DFT results

When an O atom (bonded to 1 In and 3 Zn; 2.62 Å from the defect) at an O vacancy holding one H (charge -1; as H on metal; the missing O was bonded to 2 In and 2 Zn; nearest metals Zn at 1.7 Å, Zn at 2.0 Å, In at 2.1 Å, In at 2.1 Å and In at 3.1 Å) in a-InGaZnO (In:Ga:Zn = 1:1:2) is calculated with LAK on r²SCAN geometries (remark: such values missed their lab check; a learned potential made the glass; it may ionize in a larger cell; metals trap two of the electrons, and in HSE06 such forms are almost never as stable as charge +1), the nuclear quadrupole coupling constant C_Q of ¹⁷O is 1.24 MHz.
We ran r²SCAN+rVV10 with HSE06 band edges + a polaron self-interaction correction on Li on Zn's site in MgZnSe2 [P-4m2] (an ordered alloy) (remark: such peaks were too low in GaN; this method missed its lab check on levels) and found that its PL peak position for radiative electron capture by the 0 charge state is 1.84 eV.
We ran rev-vdW-DF2 on the step in which adsorbed Cu(dmap)2 gives adsorbed Cu(CH<sub>3</sub>N(CH<sub>3</sub>)CH<sub>2</sub>C(CH<sub>3</sub>)O)(dmap) and adsorbed H on Al-terminated θ-CuAl<sub>2</sub>(001) precovered by 2.7 CH<sub>3</sub>CH(CH<sub>2</sub>)CH<sub>3</sub> per square nanometre (1.83 nm² cell, dmap: 1-dimethylamino-2-propoxide) (remark: this method missed its lab check on clean surfaces' barriers; the surface itself rearranges; the search may have missed a lower arrangement of the layer; it binds differently on the clean surface) and found that its E<sub>TS</sub>(covered) − E<sub>TS</sub>(clean), both relative to the gas phase is 0.57 eV.
We ran HISS on interstitial hydrogen near the GeO<sub>2</sub>/Ge(111) heterointerface (1.5 Å into the amorphous GeO2 from interface 1, bonded to 1 O at charge +1, bonded to 1 O at charge -1, Fermi level at the VBM of Ge, against H2 molecules) (remark: one site in one model; the H stays a proton, with its electrons on the stack's own atoms; not checked against measurements) and found that its formation energy for a defect charge of 0 is 0.23 eV and its formation energy for a defect charge of -1 is 1.08 eV.
When the reaction La* + Cl* + H(Me2amd)(g) → La(Me2amd)* + HCl(g) (Me2amd = N,N'-dimethylacetamidinate) at a top La atom (originally bonded to 8 Cl) on (10-10)-oriented LaCl<sub>3</sub> surface (1.96 nm² slab cell) is calculated with RPBE//r²SCAN+rVV10 (remark: not checked against measurements), the reaction energy of ligand uptake is 1.12 eV.
When [Bi(C<sub>2</sub>H<sub>8</sub>N<sub>2</sub>)<sub>2</sub>(H<sub>2</sub>O)<sub>4</sub>]³⁺ dissolved in water (distorted dodecahedral, singlet, ligand bound by 4 amine N; ligand, in any protonation state: ethylenediamine) is calculated with B3LYP-D4/C-PCM with no outer waters, the minimum Bi–N(amine) bond distance is 2.426 Å, the longest Bi–N(amine) distance of the ligand is 2.514 Å, the d<sub>min</sub>(Bi–OH2) is 2.771 Å and the longest Bi–water bond distance is 2.813 Å.
We ran optB88-vdW//rev-vdW-DF2 on Ru(cyclo[CCHCHCHCH]) adsorbed on Ru/Si-terminated CsCl-type RuSi(110) precovered with 14.4 Si per nm² (slab cell with a surface area of 0.97 nm²) (remark: the same calculation in rev-vdW-DF2 missed its lab check on clean surfaces; the surface itself rearranges; the layer rearranges into a higher form than its reference, and a lower one may exist; an adsorbed state may be short-lived) and found that its ΔE<sub>f</sub> (vs. Ru(s), CH<sub>4</sub>(g), H<sub>2</sub>(g)) is 5.27 eV and its coverage-induced change in adsorption energy from the clean surface (positive if weaker) is -1.03 eV.
When an In atom (with a share of the trapped electrons; neighbours O at 2.18, 2.22, 2.37 and 2.41 Å; nearest metal Zn at 2.70 Å; 1.45 Å from the defect) at an O vacancy with one H 3.0 Å away (charge -1; as H on metal; the missing O was bonded to 1 In and 2 Zn; the metals nearest to the vacant site are In at 1.5 Å, Zn at 1.7 Å, Zn at 2.6 Å, Ga at 3.1 Å and Zn at 3.1 Å) in a-InGaZnO (In:Ga:Zn = 1:1:4) is calculated with LAK on r²SCAN geometries (remark: such values missed their lab check, which had only other elements; a learned potential made the glass; metals trap two of the electrons, and in HSE06 such forms are almost never as stable as charge +1), the ¹¹⁵In quadrupolar coupling constant C_Q is -233 MHz and the η (EFG) is 0.41.